Task: estimate the r2SCAN+rVV10 result for CsRbOs2O8 (space group C2/m).
Answer: V/N 24.6 A^3/atom

Task: estimate the DFT (r2SCAN) result for tetragonal W4Pt5Cu (space group P4/mmm).
Answer: V/N 14.9 A^3/atom

Task: estimate the DFT (r2SCAN) result for monoclinic CuZn3W4O16 (space group P2).
Answer: V/N 10.9 A^3/atom

Q: What does DFT (r2SCAN) give for trigonal Ba3Cu2 (space group P-3m1)?
A: The V/N is 36.3 A^3/atom.